Calculated properties

When Er5Si3/Ga2AsP(001) is calculated with r2SCAN with HSE06 band edges (remark: this method failed its lab check; 4f levels left out), the barrier height ΦBn is 0.61 eV and the barrier height ΦBp is 1.20 eV.

We ran r2SCAN+rVV10 on Ta(110) on Mo-ended MoB2(0001) (rhombohedral MoB2 structure) (remark: this method failed its lab check) and found that its work of separation is 5.39 J m⁻², its adhesion work (no more than twice the surface energy of the metal) is 5.39 J m⁻² and its θc is 28 deg.

We ran r2SCAN+rVV10 on the L12 VIr3(110)/orthorhombic Ca3GeO(001) interface and found that its shortest film–substrate distance is 2.64 Å and its interface dipole barrier is 2.67 eV.

When Mo-terminated SrMoO3(001) covered by Ag(111) is calculated with r2SCAN+rVV10, the work of separation is 1.31 J m⁻², the adhesion work (no more than twice the surface energy of the metal) is 1.31 J m⁻², the θc is 87 deg and the equilibrium interfacial distance d0 is 2.73 Å.

When Al substituting for Si at the Si(001)/SiO2 interface (graded model) (2D concentration of 1.69×10¹⁴ atoms per cm²) is calculated with HSE06 (remark: energies inside the insulator are largely the cost of charging the slab; an idealized interface; this method failed its lab check), the energy of the substitutional solute deep inside the Si region, relative to the primary interface site is 0.88 eV and the energy of the substitutional solute in the first atomic layer on the Si side, relative to the primary interface site is 0.00 eV.

We ran r2SCAN with HSE06 band edges on LaZn5/6H-SiC(000-1) (remark: this method failed its lab check) and found that its barrier height ΦBn is 2.10 eV and its barrier height ΦBp is 0.81 eV.

We ran r2SCAN+rVV10 on the trigonal Sb2Te(0001)/orthorhombic IrGe(101) interface and found that its work of separation is 1.63 J m⁻², its shortest film–substrate distance is 2.56 Å and its work function of Sb2Te minus that of IrGe is -1.02 eV.

We ran r2SCAN+rVV10 on the PbFCl-type CaHBr(001)/perovskite LaRhO3(001) interface and found that its work of separation is 0.45 J m⁻², its shortest film–substrate distance is 2.59 Å and its interface dipole barrier is 0.75 eV.

When the sodium interstitial at the interface between SiO2 and the Si0.5Ge0.5(001) substrate (2D concentration of 1.62×10¹⁴ atoms per cm²) is calculated with r2SCAN (remark: a nearly equal site gives another shift; a lone dopant may differ; an idealized interface; this method failed its lab check), the E(solute at interface) − E(solute in bulk Si0.5Ge0.5) is -1.95 eV.

We ran r2SCAN+rVV10 on P6422 TaSi2(10-10) on Pm-3m HoTl(110) and found that its work of separation is 2.81 J m⁻², its shortest film–substrate distance is 2.75 Å and its work function of TaSi2 minus that of HoTl is 0.76 eV.

When the cubic RuAl(100)/orthorhombic Sr2Nb2O7(010) interface is calculated with r2SCAN+rVV10, the shortest film–substrate distance is 1.80 Å and the interface dipole barrier is -0.45 eV.

When I-42d CuAlS2(110) on F-43m BeSe(110) is calculated with r2SCAN+rVV10 with HSE06 band edges (remark: this method missed its lab check), the conduction band step from BeSe to CuAlS2 is -0.12 eV.

When a PbSn0.5Hf0.5O3/Pb0.5Sr0.5ZrO3 heterostructure on a (001) PbSn0.5Hf0.5O3 substrate is calculated with a dielectric-dependent hybrid + spin-orbit coupling, the valence band step from Pb0.5Sr0.5ZrO3 to PbSn0.5Hf0.5O3 is -0.274 eV, the calculated band gap of PbSn0.5Hf0.5O3 is 3.609 eV and the calculated band gap of Pb0.5Sr0.5ZrO3 is 4.250 eV.

When a-SiO2/largely crystalline HfO2 with a mixed MgO_x–NbO_x layer (50% Mg, 50% Nb) is calculated with r2SCAN with HSE06's opening (remark: a learned potential made the glass), the calculated slab bandgap is 4.144 eV.

When the WC-type MoP(10-11)/anti-ThCr2Si2-type La2BiO2(101) interface is calculated with r2SCAN+rVV10, the work of separation is 1.62 J m⁻², the shortest film–substrate distance is 2.12 Å and the work function of MoP minus that of La2BiO2 is 0.85 eV.

When La3In/CdTe(001) is calculated with r2SCAN with HSE06 band edges (remark: this method failed its lab check), the barrier height ΦBn is -0.29 eV and the barrier height ΦBp is 1.53 eV.